Calculated properties

[ωB97M-V//ωB97X-D3(BJ)] gas-phase dissociative ionization e⁻ + InH2(NEt2) → InH(NEt2) + H⁺ + 2 e⁻ (remark: not checked against measurements): thermodynamic energy threshold E_thr at 0 K = 16.52 eV
[r²SCAN on r²SCAN+rVV10 geometries] an interstitial Li at the 180° domain wall on (010) in polar orthorhombic (Pca21) Hf0.5Zr0.5O2, with the tetragonal pattern reversed and the polar layers in register, which is locally Pbca, cations ordered in planes that alternate along c, charge +1, defect at (0, 0, 0.5) of the non-polar parent's cell, one defect per 53 Å² of wall, wall moving with oxygen crossing the cation plane (remark: not checked against measurements): energy barrier for moving the defect-free domain wall over the same wall area = 0.774 eV
[r²SCAN+rVV10] bare Mo(110), bis(tert-butylimido)bis(dimethylamido)molybdenum adsorbed on a full inhibitor layer of aniline (bound by aniline → C6H6N* + ½ H2; 2.6 per nm²), less one molecule per cell,, 1.54 nm² cell (remark: not checked against measurements): adsorption energy for molecular (undissociated) adsorption, negative if favorable = -1.15 eV
[ωB97X-D3(BJ)] gaseous WCp(CO)(NO)⁺, doublet, cation of: carbonyl(cyclopentadienyl)(nitrosyl)tungsten: unpaired spin population on the carbon monoxide ligand from Hirshfeld analysis = 0.16, Hirshfeld spin population on the nitrosyl ligand = -0.28
[r²SCAN] a-InGaZnO4 cooled at a rate of 270 × 10¹² K/s, O atom (bonded to 2 In and 2 Zn at 1.99 to 2.50 Å), non-defective cell, melt-quench realization 2 (remark: such values missed their lab check; a learned potential made the glass; the sign means little, as η is near 1): ¹⁷O quadrupole coupling constant (C_Q) = 3.41 MHz, EFG asymmetry parameter η = 0.92
[PBEsol on rescaled r²SCAN geometries] hexagonal ruthenium [P63/mmc], freestanding 1.17 nm thick membrane with (10-10) surface orientation, made, 10-layer slab, Ru-terminated on both sides with an as-cut outer interlayer spacing of 0.78 Å, ordered N adlayer on the top surface at 8.7 atoms/nm² (remark: functionals differ widely on its moments): largest local magnetic moment on any atom = 0.17 μ_B, lowest site magnetic moment (largest moment taken as positive) = 0.00 μ_B, signed sum of atomic magnetic moments in the 11-atom cell = 0.24 μ_B
[rev-vdW-DF2//r²SCAN+rVV10] a-Si3N4 substrate with 4.3 NH2 and 4.3 NH per nm² after the Mo(cht)(CO)3 precursor has reacted to give surface-bound Mo(cht)(CO)2 and free CO, reaction Mo(cht)(CO)2* + H2 → Mo(cht)(CO)2(H2) (which leaves the surface), simulation cell cross-section 1.16 nm² (remark: not checked against measurements; a lower path may exist; its edge-sharing tetrahedra may be unusually reactive; one patch of a glass that a learned potential made; the slab has a lower form): surface reaction barrier starting from the adsorbed state = 1.05 eV, transition-state energy referenced to the reactants at infinite separation = 0.97 eV
[B3LYP-D4/C-PCM] second transition state in the aqueous cleavage of the Si-N bond of SiF2-NH in the ring SiF2NH(SiH2NH)2 (a cluster model of silicon nitride) by F⁻, 3 further explicit waters, etchant at 1 mol/L, associative path; at this point: 2 H transfers: distance between the central Si and the leaving N = 1.873 Å, imag. freq. (abs. value) = 762 cm^-1
[r²SCAN on HSE06 geometries] hexagonal lanthana [P-3m1], H-H pair (H_i–H_i), charge -1, spin 1/2, about C2 symmetry, nucleus: La with 7 O at 2.35 to 2.74 Å, 4.8 Å from the atom with the most spin, mean of 2 alike (remark: this charge is never the stable one): Voronoi spin population of the atom = 0.004 electrons
[r²SCAN] 2H-molybdenum disulphide, S-site Cl (ClS), polytype 2H, measured unit-cell dimensions, charge q = +1 (remark: such values missed their lab check, which had only other elements): initial-state EB(defective) − EB(pristine) for Mo 3d, averaged over 3 atoms 2.5 Å from the defect center = 0.63 eV, initial-state shift in S 2p core-electron binding energy (ΔCEBE) from its perfect-crystal value, for a single atom 3.1 Å from the defect center = 0.47 eV, initial-state EB(defective) − EB(pristine) for S 2p, averaged over 6 atoms 3.2 Å from the defect center = 0.42 eV, initial-state EB(defective) − EB(pristine) for S 2p, averaged over 3 atoms 3.5 Å from the defect center = 0.17 eV, initial-state EB(defective) − EB(pristine) for Mo 3d, averaged over 2 atoms 4.0 Å from the defect center = 0.39 eV, initial-state EB(defective) − EB(pristine) for S 2p, averaged over 4 atoms 4.5 Å from the defect center = 0.45 eV
[r²SCAN ΔSCF on r²SCAN+rVV10 geometries] clean GaSb(110), surface Sb atom (bonded to 3 Ga; level with the surface's top heavy atom; one of 6 alike) (remark: the substrate's Sb line converged slowly; less sure, as electrons probably drifted into a level that the hole pulls down): Sb 3d5/2 relative binding energy (substrate line set to zero) = -0.29 eV, final-state (screening) contribution to the Sb 3d5/2 binding energy shift from the substrate line = 0.09 eV
[DD-PBE0] N on O's site in amorphous In-Ga-Zn oxide (In:Ga:Zn = 4:1:1) (remark: a learned potential made the glass; not checked against measurements, and a related check on crystals missed): spread (1σ) of the +1/-1 defect transition level over sites = 0.24 eV, standard deviation of ε(+1/-1) − E_VBM across sites = 0.26 eV
[RPBE//r²SCAN+rVV10] fluorinated monoclinic ZrO2(-111), with 18.0 F per nm², etch step *ZrF4 + HCl(g) → *ZrF4-Cl + H (on 1 O) (HCl splitting its H-Cl bond), at a site with one Zr that starts bonded to O at 1.97, O at 1.99, O at 2.24, F at 2.02, F at 2.07, F at 2.16 and F at 2.36 Å, 1.33 nm² cell (remark: not checked against measurements; the product is barely a minimum; the surface is metastable, as it has a lower form): reaction energy from separated reactants to product = 2.26 eV
[PBE0-D3(BJ)] gaseous Cu(hfac)(N2), hfac: hexafluoroacetylacetonato: coordination bond length Cu-O, central atom to ligand = 1.942 Å, coordination bond length Cu-N, central atom to ligand = 1.807 Å, intrinsic atomic orbital partial charge on the central copper = 0.81 e, central-atom Cu charge from Bader charge analysis = 0.84 e
[PBE0-D3(BJ)//ωB97X-D3(BJ)] gas-phase ion-pair formation e⁻ + 4-MeC6H4NH2 → C7H7⁺ (SMILES Cc1cc[c]cc1) + NH2⁻ + e⁻, parent molecule: 4-methylaniline (remark: not checked against measurements): thermodynamic energy threshold E_thr at 0 K = 11.98 eV
[HSE06 + Boltzmann transport with a constant mean free path] tetragonal Pb2Pt [I4/mcm], crystal structure from r2SCAN (remark: the same calculation in r2SCAN missed its lab check; the mean Hall coefficient's sign depends on the scattering that is assumed): apparent carrier concentration from the magnitude of the mean Hall coefficient at 295 K = 21.2 ×10²² cm⁻³, Hall mobility per nanometre of carrier mean free path (T = 295 K) = 0.221 cm²/Vs
[transition-state theory on optB88-vdW//r²SCAN+rVV10] amorphous SiO2 with 4.1 OH/nm², reaction O-H* + Ru(chd)(CO)3 → O-Ru(CO)3(chd·H)* (Ru(chd)(CO)3 = tricarbonyl(1,3-cyclohexadiene)ruthenium) at a full inhibitor layer of trimethoxy(propyl)silane (bound by Si(nPr)(OMe)3 + H* → SiC5H13O2* + CH4O; 2.8 per nm²), less one molecule per cell,, surface cell area 1.45 nm², p = 10 Pa (remark: not checked against measurements; one patch of a glass that a learned potential made; the slab has a lower form; with estimated vibrations): log k (base 10, k in s⁻¹) for the surface reaction from the adsorbed state at 250 °C = -2.1
[binary-encounter-Bethe (BEB) theory on Hartree-Fock orbitals with an ωB97M-V threshold] gaseous ClO3, name: chlorine trioxide (remark: not checked against measurements): Maxwellian electron-impact ionization rate coefficient at Te = 2 eV = 2.2e-17 m³/s, Maxwellian electron-impact ionization rate coefficient at Te = 3 eV = 3.1e-16 m³/s, Maxwellian electron-impact ionization rate coefficient at Te = 5 eV = 3.2e-15 m³/s, Maxwellian electron-impact ionization rate coefficient at Te = 10 eV = 2.5e-14 m³/s
[a collision-limit estimate on CCSD(T)//PBE0-D3(BJ)] the gas-phase reaction GeCl3(NC4H8) → GeCl3 + NC4H8, NC4H8: pyrrolidino (remark: not checked against measurements): upper bound on log10(k∞/s⁻¹) at 200 °C = -14.7, upper bound on log10(k∞/s⁻¹) at 300 °C = -8.6, upper bound on log10(k∞/s⁻¹) at 400 °C = -4.3
[ωB97M-V/SMD//B3LYP-D4] first intermediate in the aqueous cleavage of the Si-O bond of SiF2-O in the ring SiF2O(SiH2O)3 (a cluster model of SiO2) by HF with H3O⁺, 3 further explicit waters, etchant at 1 mol/L, its parts already together, associative path; at this point: adduct: Si-O Wiberg bond order (bond to the leaving group) = 0.64, charge of the central Si in Knizia's intrinsic atomic orbital scheme = 2.00 e, net atomic charge of the leaving O from IAO population analysis = -0.99 e
[r²SCAN] O interstitial in amorphous In-Ga-O (In:Ga = 3:1), at a site where it rests at charge 0 as a peroxide ion, with O bonded to Ga at 2.03 Å, Ga at 2.03 Å, In at 2.22 Å, and O bonded to In at 2.25 Å, In at 2.29 Å, Fermi level at the conduction band minimum, against ½O2 (remark: a learned potential made the glass; not checked against measurements, and a related check on crystals missed; a single hole may be bound too weakly; one site in one model): formation energy at charge -1 = 0.49 eV
[r²SCAN] oxygen interstitial defect in amorphous In-Ga-Zn oxide of metal composition In:Ga:Zn = 1:3:6, mean of the values at the individual sites (remark: a learned potential made the glass; not checked against measurements, and a related check on crystals missed; the RPA puts such levels lower in energy): charge-state transition level (0/-2) under the CBM = 0.98 eV
[PBEsol (partly with r²SCAN force constants) + T-matrix and Boltzmann transport] MgO [Fm-3m], interstitial N, charge -1, no free-carrier scattering (remark: the same calculation in r2SCAN missed its lab check on dopants that give free carriers; the defect's scattering is probably a little low; rough, as an atom is too loosely held to be harmonic): critical defect concentration for a 10% drop in κL at 300 K = 1.2e+19 per cm³, critical defect concentration for a 50% drop in κL at 300 K = 1.6e+20 per cm³
[rev-vdW-DF2] Rh(cod)Cp adsorbed on Rh(111) precovered with 5.7 NH per nm², 1.57 nm² cell, cod: 1,5-cyclooctadiene: max. Rh-C bond length (adsorbate) = 2.29 Å, largest C-C bond length inside the adsorbate = 1.54 Å